DFT results

Within PBEsol ΔSCF on r2SCAN+rVV10 geometries, a C atom (bonded to 3 H and O) of intact adsorbed SiMe3(OMe) on monoclinic HfO2(-111) fluorinated to 18.3 F atoms/nm² (coverage 0.76 per nm²) (remark: not checked against measurements; the surface is metastable, as it has a lower form; a bond of the surface opens) is found to have a carbon 1s core-level binding-energy shift relative to C bonded to 3 H and O in gaseous Si(CH3)3OCH3 of 1.22 eV.

Within PBEsol ΔSCF on r2SCAN+rVV10 geometries, a C atom (in C7H14HfN3; bonded to H, 2 C and Hf; one of 5 alike) of the adsorbed product of the step O-Hf(C5H5)(NMe2)2* + N2H4 → O-Hf(C5H5)(NMe2)(NHNH2)* + HNMe2 (earlier: HfCp(NMe2)3 binds at O-H and loses NMe2 as HNMe2) on (101) surface of α-cristobalite SiO2 with a single-silanol density of 4.9 nm⁻² (coverage 0.61 per nm²) (remark: not checked against measurements; the product may have lower forms) is found to have a ΔEB(C 1s) vs. C bonded to H, 2 C and Hf in HfCp(NMe2)3(g) of 0.55 eV.

A C atom (bonded to O and Co, and to O of the surface) of intact adsorbed dicobalt hexacarbonyl tert-butylacetylene on pristine α-Al2O3(0001) (coverage 0.73 per nm²) was studied in HSE06 ΔSCF on r2SCAN+rVV10 geometries (remark: not checked against measurements; a bond of the surface opens; less sure, as electrons probably drifted into a level that the hole pulls down), where its core-level C 1s binding-energy shift (relative to C bonded to O and Co in gaseous CCTBA, a mean over 6 such atoms) equals 0.01 eV.